Simulation summary

With LAK on r²SCAN geometries, we obtain for an O atom (bonded to 2 In, 1 Ga and 1 Zn; 2.87 Å from the defect) at an O vacancy holding one H (charge +1; as H on metal; the missing O was bonded to 3 In and 1 Ga; nearest metals In at 2.2 Å, Ga at 2.3 Å, In at 2.3 Å, In at 2.7 Å and Ga at 3.6 Å) in a-InGaZnO₄ (remark: such values missed their lab check; a learned potential made the glass) a quadrupole coupling C_Q of ¹⁷O of 3.94 MHz.

Calculations on an O atom (bonded to 1 In, 1 Ga and 2 Zn; 2.98 Å from the defect) at interstitial H (charge -1; as a hydroxyl; nearest metals In at 2.5 Å, In at 2.7 Å, Ga at 2.8 Å, In at 2.8 Å and In at 2.9 Å) in amorphous In-Ga-Zn oxide (In:Ga:Zn = 2:2:1) with LAK on r²SCAN geometries (remark: such values missed their lab check; a learned potential made the glass; metals trap two of the electrons, and in HSE06 such forms are almost never as stable as charge +1) yield a quadrupole coupling C_Q of ¹⁷O of 2.18 MHz.

Calculations on an O atom (bonded to 2 Ga and 1 Zn; 2.71 Å from the defect) at interstitial H (charge -1; as H on metal; nearest metals Zn at 1.9 Å, In at 1.9 Å, Ga at 2.6 Å, In at 2.8 Å and Zn at 2.8 Å) in amorphous InGaZnO_x (In/Ga/Zn molar ratio 1/3/2) with HSE06 on r²SCAN geometries (remark: such values missed their lab check; a learned potential made the glass; usually not the lowest form at this charge; includes a lasting rearrangement of the glass) yield a quadrupole coupling C_Q of ¹⁷O of 4.95 MHz.

With HSE06 on r²SCAN geometries, we obtain for an O atom (bonded to 2 In, 1 Ga and 1 Zn; to 1 In, 1 Ga and 1 Zn without the defect; 3.91 Å from the defect) at an O vacancy (charge 0; the missing O was bonded to 2 In and 2 Ga; nearest metals In at 1.9 Å, Ga at 2.2 Å, In at 2.3 Å, Ga at 2.4 Å and In at 2.9 Å) in amorphous InGaZnO_x (In/Ga/Zn molar ratio 3/2/1) (remark: such values missed their lab check; a learned potential made the glass; the sign means little, as η is near 1) a quadrupole coupling C_Q of ¹⁷O of 2.69 MHz.

Calculations on an O atom (bonded to 3 In and 1 Ga; to 3 In without the defect; 3.20 Å from the defect) at an O vacancy (charge 0; the missing O was bonded to 3 In and 1 Ga; nearest metals Ga at 1.5 Å, In at 1.8 Å, In at 2.4 Å, In at 3.3 Å and Ga at 3.3 Å) in amorphous In-Ga oxide (In:Ga = 3:1) with DFT-r2SCAN (remark: such values missed their lab check; a learned potential made the glass) yield a quadrupole coupling C_Q of ¹⁷O of -2.35 MHz and a field-gradient asymmetry η of 0.70.

With DFT-r2SCAN, we obtain for an O atom (bonded to 2 Ga and 1 Zn; 2.83 Å from the defect) at an O vacancy holding one H (charge +1; as H on metal; the missing O was bonded to 1 Ga and 2 Zn; nearest metals Ga at 1.8 Å, Zn at 2.0 Å, Zn at 2.5 Å, Zn at 3.5 Å and Zn at 3.7 Å) in amorphous InGaZnO_x (In/Ga/Zn molar ratio 1/1/2) (remark: such values missed their lab check; a learned potential made the glass) a quadrupole coupling C_Q of ¹⁷O of 5.68 MHz and a field-gradient asymmetry η of 0.17.

With DFT-r2SCAN, we obtain for an O atom (bonded to 1 Ga and 3 Zn at 1.87 to 2.04 Å) in amorphous InGaZnO_x (In/Ga/Zn molar ratio 1/1/4) (quenched, defect-free, sample ID 3) (remark: such values missed their lab check; a learned potential made the glass) a quadrupole coupling C_Q of ¹⁷O of 2.44 MHz and a field-gradient asymmetry η of 0.68.

With LAK on r²SCAN geometries, we obtain for an O atom (bonded to 3 In at 2.01 to 2.19 Å) in amorphous InGaZnO_x (In/Ga/Zn molar ratio 2/1/1) (quenched, defect-free, sample ID 7) (remark: such values missed their lab check; a learned potential made the glass) a quadrupole coupling C_Q of ¹⁷O of 4.85 MHz.

Calculations on an O atom (bonded to 1 In and 2 Ga; to 2 In and 2 Ga without the defect; 2.35 Å from the defect) at an O vacancy (charge +2; the missing O was bonded to 3 In and 1 Ga; nearest metals In at 2.2 Å, Ga at 2.3 Å, In at 2.5 Å, In at 2.6 Å and Ga at 3.8 Å) in amorphous oxide of In and Ga in the atomic ratio 1:1 with DFT-r2SCAN (remark: such values missed their lab check; a learned potential made the glass) yield a quadrupole coupling C_Q of ¹⁷O of 4.18 MHz and a field-gradient asymmetry η of 0.76.

With DFT-r2SCAN, we obtain for an O atom (bonded to 2 In and 2 Zn; to 2 In and 1 Zn without the defect; 3.67 Å from the defect) at an O vacancy holding one H (charge -1; as H on metal; the missing O was bonded to 1 In, 1 Ga and 1 Zn; nearest metals Ga at 2.1 Å, Zn at 2.3 Å, Zn at 3.1 Å, In at 3.4 Å and Zn at 3.5 Å) in amorphous InGaZnO_x (In/Ga/Zn molar ratio 1/3/6) (remark: such values missed their lab check; a learned potential made the glass; it may ionize in a larger cell; metals trap two of the electrons, and in HSE06 such forms are almost never as stable as charge +1; the sign means little, as η is near 1) a quadrupole coupling C_Q of ¹⁷O of -2.26 MHz and a field-gradient asymmetry η of 0.93.

With LAK on r²SCAN geometries, we obtain for an O atom (bonded to 2 In and 1 Zn; 2.86 Å from the defect) at an O vacancy holding one H (charge +1; as H on metal; the missing O was bonded to 3 In and 1 Zn; nearest metals Zn at 1.8 Å, In at 2.1 Å, In at 2.3 Å, In at 2.6 Å and In at 3.4 Å) in amorphous In-Zn oxide (In:Zn = 2:1) (remark: such values missed their lab check; a learned potential made the glass) a quadrupole coupling C_Q of ¹⁷O of 4.92 MHz.

With LAK on r²SCAN geometries, we obtain for an O atom (bonded to 1 In and 2 Ga; 3.18 Å from the defect) at an O vacancy (charge +2; the missing O was bonded to 2 In and 1 Ga; nearest metals Ga at 2.1 Å, In at 2.4 Å, In at 2.7 Å, Ga at 3.0 Å and Ga at 3.4 Å) in amorphous oxide of In and Ga in the atomic ratio 1:2 (remark: such values missed their lab check; a learned potential made the glass) a quadrupole coupling C_Q of ¹⁷O of 4.08 MHz.

With DFT-r2SCAN, we obtain for an O atom (bonded to 1 In, 1 Ga and 1 Zn; 3.00 Å from the defect) at an O vacancy holding one H (charge -1; as H on metal; the missing O was bonded to 1 In, 1 Ga and 1 Zn; nearest metals Ga at 1.6 Å, In at 2.2 Å, Zn at 2.9 Å, In at 3.3 Å and In at 3.5 Å) in amorphous InGaZnO_x (In/Ga/Zn molar ratio 5/1/6) (remark: such values missed their lab check; a learned potential made the glass; it may ionize in a larger cell; metals trap two of the electrons, and in HSE06 such forms are almost never as stable as charge +1) a quadrupole coupling C_Q of ¹⁷O of 3.19 MHz and a field-gradient asymmetry η of 0.45.

Calculations on an O atom (bonded to 2 In and 2 Zn; 3.03 Å from the defect) at an O vacancy holding one H (charge +1; as H on metal; the missing O was bonded to 1 In, 1 Ga and 2 Zn; nearest metals Zn at 1.9 Å, Zn at 2.0 Å, Ga at 2.9 Å, Ga at 3.0 Å and In at 3.7 Å) in amorphous InGaZnO_x (In/Ga/Zn molar ratio 4/2/3) with LAK on r²SCAN geometries (remark: such values missed their lab check; a learned potential made the glass; includes a lasting rearrangement of the glass) yield a quadrupole coupling C_Q of ¹⁷O of 2.58 MHz.

Calculations on an O atom (bonded to 2 Ga and 1 Zn at 1.84 to 2.07 Å) in amorphous Ga-Zn oxide (Ga:Zn = 5:1) (defect-free, quenched sample 2) with HSE06 on r²SCAN geometries (remark: such values missed their lab check; a learned potential made the glass) yield a quadrupole coupling C_Q of ¹⁷O of 5.41 MHz.

With LAK on r²SCAN geometries, we obtain for an O atom (bonded to 1 In and 3 Zn; 2.71 Å from the defect) at interstitial H (charge -1; as H on metal; nearest metals Zn at 1.6 Å, In at 2.0 Å, Zn at 2.3 Å, Zn at 2.8 Å and In at 3.3 Å) in amorphous oxide of In and Zn in the atomic ratio 1:2 (remark: such values missed their lab check; a learned potential made the glass; usually not the lowest form at this charge) a quadrupole coupling C_Q of ¹⁷O of -4.51 MHz.

With DFT-r2SCAN, we obtain for an O atom (bonded to 2 In and 1 Ga; 3.96 Å from the defect) at interstitial H (charge -1; as H on metal; nearest metals Ga at 1.7 Å, In at 2.1 Å, In at 2.4 Å, Zn at 2.8 Å and In at 3.0 Å) in amorphous InGaZnO_x (In/Ga/Zn molar ratio 1/2/1) (remark: such values missed their lab check; a learned potential made the glass; usually not the lowest form at this charge; includes a lasting rearrangement of the glass) a quadrupole coupling C_Q of ¹⁷O of 5.60 MHz and a field-gradient asymmetry η of 0.26.

With DFT-r2SCAN, we obtain for an O atom (bonded to 3 In and 1 Ga; 3.73 Å from the defect) at interstitial H (charge -1; as H on metal; nearest metals Ga at 1.6 Å, In at 2.2 Å, Zn at 3.2 Å, Zn at 3.3 Å and Zn at 3.3 Å) in amorphous InGaZnO_x (In/Ga/Zn molar ratio 3/1/2) (remark: such values missed their lab check; a learned potential made the glass; usually not the lowest form at this charge) a quadrupole coupling C_Q of ¹⁷O of 3.62 MHz and a field-gradient asymmetry η of 0.43.

With DFT-r2SCAN, we obtain for an O atom (bonded to 3 Ga; 3.84 Å from the defect) at interstitial H (charge -1; as a hydroxyl; nearest metals Ga at 2.4 Å, Ga at 2.7 Å, Ga at 3.6 Å, Ga at 3.7 Å and Ga at 3.7 Å) in a-Ga₂O₃ (remark: such values missed their lab check; a learned potential made the glass; metals trap two of the electrons, and in HSE06 such forms are almost never as stable as charge +1) a quadrupole coupling C_Q of ¹⁷O of 5.32 MHz and a field-gradient asymmetry η of 0.65.

With LAK on r²SCAN geometries, we obtain for an O atom (bonded to 3 In; 2.90 Å from the defect) at interstitial H (charge +1; as a hydroxyl; nearest metals In at 2.6 Å, In at 2.7 Å, In at 2.8 Å, Ga at 2.8 Å and In at 3.0 Å) in amorphous In-Ga-Zn oxide (In:Ga:Zn = 3:1:1) (remark: such values missed their lab check; a learned potential made the glass) a quadrupole coupling C_Q of ¹⁷O of 5.02 MHz.

With r²SCAN with semicore states, we obtain for an O atom (bonded to 3 In at 2.04 to 2.14 Å) in amorphous In2O3 (defect-free, quenched sample 3) (remark: such values missed their lab check; a learned potential made the glass) a quadrupole coupling C_Q of ¹⁷O of 5.05 MHz.

With DFT-r2SCAN, we obtain for an O atom (bonded to 2 Ga and 1 Zn at 1.87 to 1.90 Å) in amorphous Ga-Zn oxide (Ga:Zn = 2:1) (defect-free, quenched sample 2) (remark: such values missed their lab check; a learned potential made the glass) a quadrupole coupling C_Q of ¹⁷O of 4.95 MHz and a field-gradient asymmetry η of 0.48.

Calculations on an O atom (bonded to 4 In and 1 Zn; 3.47 Å from the defect) at an O vacancy holding one H (charge -1; as H on metal; the missing O was bonded to 3 In; nearest metals In at 1.9 Å, In at 2.0 Å, In at 2.4 Å, In at 2.7 Å and Zn at 4.0 Å) in amorphous oxide of In and Zn in the atomic ratio 5:1 with HSE06 on r²SCAN geometries (remark: such values missed their lab check; a learned potential made the glass; the structure isn't a minimum in HSE06; it may ionize in a larger cell; metals trap two of the electrons, and in HSE06 such forms are almost never as stable as charge +1; the sign means little, as η is near 1) yield a quadrupole coupling C_Q of ¹⁷O of 1.55 MHz.

With HSE06 on r²SCAN geometries, we obtain for an O atom (bonded to 2 In and 1 Ga; 1.62 Å from the defect) at interstitial H (charge -1; as a hydroxyl; nearest metals In at 2.4 Å, In at 2.6 Å, In at 2.7 Å, In at 2.8 Å and Ga at 3.1 Å) in amorphous oxide of In and Ga in the atomic ratio 2:1 (remark: such values missed their lab check; a learned potential made the glass; metals trap two of the electrons, and in HSE06 such forms are almost never as stable as charge +1) a quadrupole coupling C_Q of ¹⁷O of -3.09 MHz.

Calculations on an O atom (bonded to 1 In and 2 Ga at 1.87 to 2.15 Å) in amorphous InGaZnO_x (In/Ga/Zn molar ratio 1/4/1) (quenched, defect-free, sample ID 2) with LAK on r²SCAN geometries (remark: such values missed their lab check; a learned potential made the glass) yield a quadrupole coupling C_Q of ¹⁷O of 5.19 MHz.